Calculated properties

| Crystal | Space group | Case | measured | Functional | Remark | Result |
|---|---|---|---|---|---|---|
| palladium telluride Pd3Te2 | Cmcm, no. 63 | (100) surface, 7.8 Å thick | - | DFT (PBEsol) | doubtful | density of states within about 0.2 eV of the Fermi energy 0.532 states/eV per atom |
| InCrO2 | R-3m | - | - | r2SCAN meta-GGA | - | density of states within about 0.4 eV of the Fermi energy 0.130 states/eV per atom; spin polarisation of the electronic states near the Fermi level 64.35 %; largest local magnetic moment (spin contribution) 2.875 μ_B |
| intermetallic Rh2Co | P-3m1, no. 164 | (10-10) surface, 4.6 Å thick | - | DFT (PBEsol) | - | total magnetic moment per atom 0.72 μB per atom |
| orthorhombic SnS | Pnma, no. 62 | As_S center, 1 out of 16 | undoped SnS (Pnma): band gap 1.08 eV (300 K, optical absorption) | HSE06 hybrid DFT | - | computed largest energy gap near the Fermi level 0.907 eV; computed electronic gap between occupied and empty levels 0.000 eV |